We ran DD-r²SCANH with spin-orbit coupling on ordered ZnTe0.75Se0.25 (space group P-43m) and found that its calculated band gap Eg is 2.10 eV.
When Fe12VO4(PO4)7 (space group P1) is calculated with r²SCAN+U, the calculated band gap Eg is 2.01 eV.